First-principles data

At the HSE06 level, a nearest-neighbor N_O–Ti_Zr pair in baddeleyite (ZrO2) (lowest-energy structure taken separately for each charge) (remark: not checked against measurements) shows a change in formation energy at a hydrostatic volume change of -1.5% (charge +3, Fermi level at the valence band top) of -4 meV, a change in formation energy at a hydrostatic volume change of +1.5% (charge +3, Fermi level at the valence band top) of -38 meV, a change in formation energy at -2% biaxial strain in the (001) plane (charge +3, Fermi level at the valence band top) of -319 meV, a change in formation energy at +2% biaxial strain in the (001) plane (charge +3, Fermi level at the valence band top) of 35 meV, a change in formation energy at -1% strain under uniaxial stress along [100] (charge +3, Fermi level at the valence band top) of -42 meV and a change in formation energy at +1% strain under uniaxial stress along [100] (charge +3, Fermi level at the valence band top) of 34 meV.
At the HSE06 level, a nearest-neighbor Al_Hf–Ba_Hf pair in monoclinic HfO2 (lowest-energy structure taken separately for each charge) (remark: not checked against measurements) shows a change in formation energy at a hydrostatic volume change of -1.5% (charge -3, Fermi level at the valence band top) of 322 meV, a change in formation energy at a hydrostatic volume change of +1.5% (charge -3, Fermi level at the valence band top) of -282 meV, a change in formation energy at -2% biaxial strain in the (001) plane (charge -3, Fermi level at the valence band top) of 645 meV, a change in formation energy at +2% biaxial strain in the (001) plane (charge -3, Fermi level at the valence band top) of -587 meV, a change in formation energy at -1% strain under uniaxial stress along [100] (charge -3, Fermi level at the valence band top) of 212 meV and a change in formation energy at +1% strain under uniaxial stress along [100] (charge -3, Fermi level at the valence band top) of -218 meV.
At the HSE06 level, a Ta_Ga center in CuAu-I ordered In0.5Ga0.5As (P-4m2) (ordered alloy, lowest-energy configuration for each charge state) (remark: not checked against measurements) shows a change in formation energy at a hydrostatic volume change of -1.5% (charge +1, Fermi level at the valence band top) of 48 meV, a change in formation energy at a hydrostatic volume change of +1.5% (charge +1, Fermi level at the valence band top) of -46 meV, a change in formation energy at -2% biaxial strain in the (001) plane (charge +1, Fermi level at the valence band top) of 184 meV, a change in formation energy at +2% biaxial strain in the (001) plane (charge +1, Fermi level at the valence band top) of -140 meV, a change in formation energy at -1% strain under uniaxial stress along [100] of the tetragonal cell (charge +1, Fermi level at the valence band top) of 82 meV and a change in formation energy at +1% strain under uniaxial stress along [100] of the tetragonal cell (charge +1, Fermi level at the valence band top) of -9 meV.
At the HSE06 level, a nearest-neighbor Ga_Ge–V_Ge pair in diamond-cubic Ge (Fd-3m) (lowest-energy structure taken separately for each charge) (remark: the spin is unsure) shows a change in formation energy at a hydrostatic volume change of -1.5% (charge -1, Fermi level at the valence band top) of -91 meV, a change in formation energy at a hydrostatic volume change of +1.5% (charge -1, Fermi level at the valence band top) of 67 meV, a change in formation energy at +2% biaxial strain in the (001) plane in the most favourable orientation (charge -1, Fermi level at the valence band top) of -117 meV, a change in formation energy at -1% strain under uniaxial stress along [110] in the most favourable orientation (charge -1, Fermi level at the valence band top) of -126 meV and a change in formation energy at +1% strain under uniaxial stress along [110] in the most favourable orientation (charge -1, Fermi level at the valence band top) of -30 meV.
According to HSE06, a nearest-neighbor Al_Zr–W_Hf pair in ordered Hf0.5Zr0.5O2 (Pc) (ordered alloy, lowest-energy configuration for each charge state) (remark: the supercell may bias an open shell's anisotropy; not checked against measurements) has a change in formation energy at a hydrostatic volume change of -1.5% (charge 0) of -179 meV, a change in formation energy at a hydrostatic volume change of +1.5% (charge 0) of 156 meV, a change in formation energy at -2% biaxial strain in the (001) plane (charge 0) of -441 meV, a change in formation energy at -1% strain under uniaxial stress along [100] (charge 0) of -48 meV and a change in formation energy at +1% strain under uniaxial stress along [100] (charge 0) of 30 meV.
At the HSE06 level, a nearest-neighbor F_O–Ti_Mg pair in MgO (Fm-3m) (lowest-energy structure taken separately for each charge) (remark: the supercell may bias an open shell's anisotropy; not checked against measurements) shows a change in formation energy at a hydrostatic volume change of -1.5% (charge +1, Fermi level at the valence band top) of 87 meV, a change in formation energy at a hydrostatic volume change of +1.5% (charge +1, Fermi level at the valence band top) of -85 meV, a change in formation energy at -2% biaxial strain in the (001) plane in the most favourable orientation (charge +1, Fermi level at the valence band top) of 221 meV, a change in formation energy at +2% biaxial strain in the (001) plane in the most favourable orientation (charge +1, Fermi level at the valence band top) of -114 meV, a change in formation energy at -1% strain under uniaxial stress along [110] in the most favourable orientation (charge +1, Fermi level at the valence band top) of 68 meV and a change in formation energy at +1% strain under uniaxial stress along [110] in the most favourable orientation (charge +1, Fermi level at the valence band top) of 7 meV.
According to HSE06, a Bi_Cd center in zincblende CdTe (F-43m) (lowest-energy structure taken separately for each charge) (remark: not checked against measurements) has a change in formation energy at a hydrostatic volume change of -1.5% (charge +1, Fermi level at the valence band top) of 89 meV, a change in formation energy at a hydrostatic volume change of +1.5% (charge +1, Fermi level at the valence band top) of -85 meV, a change in formation energy at -2% biaxial strain in the (001) plane (charge +1, Fermi level at the valence band top) of 132 meV, a change in formation energy at +2% biaxial strain in the (001) plane (charge +1, Fermi level at the valence band top) of 7 meV, a change in formation energy at -1% strain under uniaxial stress along [110] (charge +1, Fermi level at the valence band top) of 58 meV and a change in formation energy at +1% strain under uniaxial stress along [110] (charge +1, Fermi level at the valence band top) of 2 meV.
At the HSE06 level, B on Si's site next to C on N's site in Si2N2O (Cmc21) (in its lowest form at each charge) (remark: not checked against measurements) shows a change in formation energy at a hydrostatic volume change of -1.5% (charge 0) of -127 meV, a change in formation energy at a hydrostatic volume change of +1.5% (charge 0) of 132 meV, a change in formation energy at -2% biaxial strain in the (001) plane (charge 0) of -477 meV, a change in formation energy at +2% biaxial strain in the (001) plane (charge 0) of 421 meV, a change in formation energy at -1% strain under uniaxial stress along [100] (charge 0) of -158 meV and a change in formation energy at +1% strain under uniaxial stress along [100] (charge 0) of 149 meV.
At the HSE06 level, O on C's site next to Si on C's site in 4H-SiC (P63mc) (in its lowest form at each charge) (remark: not checked against measurements) shows a change in formation energy at a hydrostatic volume change of -1.5% (charge +2, Fermi level at the valence band top) of 326 meV, a change in formation energy at a hydrostatic volume change of +1.5% (charge +2, Fermi level at the valence band top) of -323 meV, a change in formation energy at -2% biaxial strain in the (001) plane (charge +2, Fermi level at the valence band top) of 982 meV, a change in formation energy at +2% biaxial strain in the (001) plane (charge +2, Fermi level at the valence band top) of -736 meV, a change in formation energy at -1% strain under uniaxial stress along [100] in the most favourable orientation (charge +2, Fermi level at the valence band top) of 262 meV and a change in formation energy at +1% strain under uniaxial stress along [100] in the most favourable orientation (charge +2, Fermi level at the valence band top) of -136 meV.
According to HSE06, a nearest-neighbor Mg_Al–Y_Al pair in sapphire (Al2O3) (lowest-energy structure taken separately for each charge) (remark: the supercell may bias an open shell's anisotropy; not checked against measurements) has a change in formation energy at a hydrostatic volume change of -1.5% (charge 0) of 412 meV, a change in formation energy at a hydrostatic volume change of +1.5% (charge 0) of -408 meV, a change in formation energy at -2% biaxial strain in the (001) plane (charge 0) of 1020 meV, a change in formation energy at +2% biaxial strain in the (001) plane (charge 0) of -1029 meV, a change in formation energy at -1% strain under uniaxial stress along [100] in the most favourable orientation (charge 0) of 146 meV and a change in formation energy at +1% strain under uniaxial stress along [100] in the most favourable orientation (charge 0) of -217 meV.
According to HSE06, a nearest-neighbor Al_Ge–F_O pair in quartz-type GeO2 (lowest-energy structure taken separately for each charge) (remark: the supercell may bias an open shell's anisotropy; not checked against measurements) has a change in formation energy at a hydrostatic volume change of -1.5% (charge +1, Fermi level at the valence band top) of 6 meV, a change in formation energy at a hydrostatic volume change of +1.5% (charge +1, Fermi level at the valence band top) of -8 meV, a change in formation energy at -2% biaxial strain in the (001) plane (charge +1, Fermi level at the valence band top) of 11 meV, a change in formation energy at +2% biaxial strain in the (001) plane (charge +1, Fermi level at the valence band top) of 0 meV, a change in formation energy at -1% strain under uniaxial stress along [100] in the most favourable orientation (charge +1, Fermi level at the valence band top) of -6 meV and a change in formation energy at +1% strain under uniaxial stress along [100] in the most favourable orientation (charge +1, Fermi level at the valence band top) of -3 meV.